## YAgMg in P-62m
r2SCAN+rVV10 results
density of states within about 0.4 eV of the Fermi level: 0.820 states/eV per atom

## TaWS4, two-dimensional structure
r²SCAN results
density of states within about 0.4 eV of the Fermi level: 0.392 states/eV per atom

## η-AuSn4 in Ccce, Ag_Au, dopant: Ag, 25%
PBEsol results
density of states within about 0.4 eV of the Fermi level: 0.407 states/eV per atom

## ZrTi2N3 in P-3m1, neutral V_N (next to 3 Ti and 3 Zr), 24-atom simulation cell
PBE+rVV10L results
density of states within about 0.4 eV of the Fermi level: 0.427 states/eV per atom

## Zr6Co4GeSi5 in Cm
PBEsol results
density of states within about 0.4 eV of the Fermi level: 0.754 states/eV per atom

## L21 Ni2ZnGe, neutral V_Ge, 32-atom simulation cell
LDA results
density of states within about 0.4 eV of the Fermi level: 0.543 states/eV per atom

## Ta4C3Si in P63/mmc, As_Si, dopant: As, 25%
PBE results
density of states within about 0.4 eV of the Fermi level: 0.352 states/eV per atom

## MoAl5 in R-3c, Cr_Mo, 1 of 8 replaced
PBEsol results
density of states within about 0.4 eV of the Fermi level: 0.265 states/eV per atom

## CaCuP in P63/mmc
r2SCAN+SOC results
remark: doubtful: the average over energy may be far from the value at the Fermi level itself, and can even change the other way
density of states within about 0.4 eV of the Fermi level: 0.170 states/eV per atom

## InGaSbAs in R3m
LDA results
density of states within about 0.4 eV of the Fermi level: 0.104 states/eV per atom

## Sn3Si2CGe4 in Imm2
PBEsol results
density of states within about 0.4 eV of the Fermi level: 0.090 states/eV per atom
energy of mixing from Si5CGe4 and Sn5CGe4 in the Imm2 structure: -28.46 meV/atom

## MoTaSTe3 in P3m1, Bi_Te (site 3 of 3), dopant: Bi, 8.33%
r2SCAN+rVV10 results
remark: doubtful
density of states within about 0.4 eV of the Fermi level: 0.520 states/eV per atom

## tetragonal WSi2, neutral B_i, 27-atom simulation cell
PBE results
density of states within about 0.4 eV of the Fermi level: 0.223 states/eV per atom

## TaNbN in P31m, F_N (site 2 of 2), 1 of 9 replaced
PBEsol results
density of states within about 0.4 eV of the Fermi level: 0.474 states/eV per atom

## MoTaS4 in P-6m2, Sb_S (next to 3 Ta), 1 of 16 replaced
PBE+D3(BJ) results
density of states within about 0.4 eV of the Fermi level: 0.308 states/eV per atom

## NbWSe2Te2 in P-6m2, neutral V_W, 24-atom simulation cell
LDA results
density of states within about 0.4 eV of the Fermi level: 0.640 states/eV per atom

## C15 ZrMo2, Sc_Zr, 1 of 8 replaced
revTPSS results
density of states within about 0.4 eV of the Fermi level: 0.670 states/eV per atom

## HfTi in Cm, neutral V_Ti (site 3 of 3), 36-atom simulation cell
PBEsol results
remark: doubtful: the average over energy may be far from the value at the Fermi level itself, and can even change the other way
density of states within about 0.4 eV of the Fermi level: 1.169 states/eV per atom

## Si2CGe in P3m1
GFN1-xTB (tight binding) results
density of states within about 0.4 eV of the Fermi level: 0.175 states/eV per atom

## WMo3STe7 in Pm, As_S, 1 of 4 replaced
LDA results
density of states within about 0.4 eV of the Fermi level: 0.345 states/eV per atom

## SrCu4As2 in R-3m, Y_Sr, 1 of 4 replaced
r²SCAN results
density of states within about 0.4 eV of the Fermi level: 0.200 states/eV per atom

## Y2BiO2 in I4/mmm, N_O, (001) biaxial strain ε∥ = -0.75% (ordered-cell indexing), 1 of 10 sublattice sites
PBEsol results
density of states within about 0.4 eV of the Fermi level: 0.138 states/eV per atom

## Fe6PtPd in P4/mmm, neutral Pt_Pd, 32-atom simulation cell
PBEsol results
density of states within about 0.4 eV of the Fermi level: 1.157 states/eV per atom
spin polarisation near the Fermi level: -36.05 %
net spin moment of the cell: 65.42 μB
largest spin moment on one atom: 2.653 μB

## tetragonal YBa2Cu3O6 in P4/mmm, C_O (6-fold site), dopant: C, 16.7%
LAK results
density of states within about 0.4 eV of the Fermi level: 0.324 states/eV per atom